Simulation summary

Pt3 V1 in P2<sub>1</sub>/m, #11, (100) surface, 9.4 Å film | PBEsol | surface energy γ 2.2 J m⁻²
Al3 Co1 Ir1 Rh1 in P4mm, #99, (110) surface, 8.3 Å film | r2SCAN | surface energy γ 2.2 J m⁻²
Al3 As5 B1 In1 in R3m, #160, (11-20) surface, 3.9 Å film | PET-OMAD-S (machine-learned potential) | surface energy γ 0.5 J m⁻²
Ag1 Ca4 Cu1 N2 in Amm2, #38, (110) surface, 4.3 Å film | MACE-MPA-0 (machine-learned potential) | surface energy γ 1.1 J m⁻²
Ga4 Rh1 in P-42<sub>1</sub>c, #114, (001) surface, 13.0 Å film | optB88-vdW (remark: doubtful: it includes the strain energy of another functional's geometry) | surface energy γ 1.0 J m⁻²
SrMg5P4 in P-3m1, (11-20) surface, 4.2 Å film | PBEsol | surface energy γ 0.8 J m⁻²
Ba2 Cd1 in I4/mmm, #139, (110) surface, 11.9 Å film | PBEsol+SOC | surface energy γ 0.4 J m⁻²
Cl1 Mn1 S2 Sb1 in Pnma, #62, (010) surface, 5.7 Å film | r2SCAN+rVV10 (remark: not the ground state; doubtful: it includes the strain energy of another functional's geometry) | surface energy γ 0.7 J m⁻²
NiAgAl3 in R3m, (11-20) surface, 5.7 Å film | HSE12s (remark: doubtful: it includes the strain energy of another functional's geometry) | surface energy γ 1.1 J m⁻²
Ga2 O1 Y4 in I4/mmm, #139, (100) surface, 9.0 Å film | LDA (remark: doubtful: it includes the strain energy of another functional's geometry) | surface energy γ 1.2 J m⁻²
MnB (manganese monoboride) in Cmcm, #63, (100) surface, 4.4 Å film | PBEsol | surface energy γ 3.9 J m⁻²
Al2 Ir1 La1 in Cmcm, #63, (001) surface, 11.0 Å film | PBEsol | surface energy γ 1.5 J m⁻²
Ag1 Cu1 O2 in P2<sub>1</sub>/c, #14, (001) surface, 12.0 Å film | r2SCAN | surface energy γ 1.1 J m⁻²
W4Mo4Cr in Fmmm, (010) surface, 9.3 Å film | PBEsol | surface energy γ 3.5 J m⁻²
Y2RhSn in P21/m, (010) surface, 3.9 Å film | PBEsol | surface energy γ 1.2 J m⁻²
Co1 Pd2 in C2/m, #12, (100) surface, 14.5 Å film | HSE06 (remark: doubtful: it includes the strain energy of another functional's geometry) | surface energy γ 1.5 J m⁻²
Cu1 La1 Se3 Sr1 in P2<sub>1</sub>/m, #11, (010) surface, 4.1 Å film | r2SCAN+SOC (remark: doubtful: it includes the strain energy of another functional's geometry) | surface energy γ 0.6 J m⁻²
Ga2Al3 in R-3m, (10-11) surface, 5.0 Å film | PET-OMat-S (machine-learned potential) | surface energy γ 0.6 J m⁻²
Ge1 Hf1 V1 in P4/nmm, #129, (001) surface, 7.2 Å film | PBEsol | surface energy γ 2.4 J m⁻²
Rb<sub>2</sub>HfF<sub>6</sub> (rubidium hexafluorohafnate) in P-3m1, #164, (11-20) surface, 12.2 Å film | PET-MAD-S 1.6 (machine-learned potential) | surface energy γ 0.4 J m⁻²
Al3 Cr2 in P4<sub>1</sub>32, #213, (110) surface, 9.1 Å film | HSE12s (remark: doubtful: it includes the strain energy of another functional's geometry) | surface energy γ 2.2 J m⁻²
Ag1 Ni1 Zn4 in C2/m, #12, (100) surface, 4.3 Å film | r2SCAN+rVV10 | surface energy γ 1.4 J m⁻²
Au1 Pd8 Sn6 in R-3, #148, (0001) surface, 10.9 Å film | r2SCAN (remark: doubtful: it includes the strain energy of another functional's geometry) | surface energy γ 0.7 J m⁻²
Ca1 Ga2 Ru1 in R-3m, #166, (11-20) surface, 6.3 Å film | PBEsol | surface energy γ 1.4 J m⁻²
Al2 Sc1 Si2 in P-3m1, #164, (11-20) surface, 10.3 Å film | r2SCAN | surface energy γ 1.2 J m⁻²
Cr1 Mn1 V2 in Fm-3m, #225, (110) surface, 4.0 Å film | PBEsol | surface energy γ 3.3 J m⁻²
Cd1 S2 Se2 Zn3 in Cm, #8, (010) surface, 7.9 Å film | HSE06 | surface energy γ 0.4 J m⁻²
Ta2W in P-3m1, (11-20) surface, 9.1 Å film | HSE06 (remark: doubtful: it includes the strain energy of another functional's geometry) | surface energy γ 2.9 J m⁻²
Al1 Mg1 Ni1 Ru1 in F-43m, #216, (110) surface, 4.2 Å film | PBEsol | surface energy γ 1.8 J m⁻²
Pt2Ni in I4/mmm, (100) surface, 8.1 Å film | MACE-MPA-0 (machine-learned potential) | surface energy γ 2.0 J m⁻²
Fe3 Ni1 Pt2 in P4/mmm, #123, (110) surface, 7.5 Å film | r2SCAN | surface energy γ 2.3 J m⁻²
Ag2 Cd1 S3 Si1 Te1 in Cm, #8, (010) surface, 11.8 Å film | PET-OMat-S (machine-learned potential) | surface energy γ 0.2 J m⁻²